First-principles data

According to r2SCAN on HSE06 geometries, a Na_Ga center in GaN (charge -1, spin 1/2, about Cs symmetry, nucleus: Ga with 4 N at 1.93 to 1.95 Å, 1.95 Å from the atom with the most spin) (remark: the isotropic part lacks core polarization; in a test radical the isotropic part was over 25% off the all-electron value) has an isotropic hf interaction constant a of ⁶⁹Ga of -91.1 MHz and a ⁶⁹Ga anisotropic hyperfine parameter b (A∥ = a + 2b) of 2.33 MHz.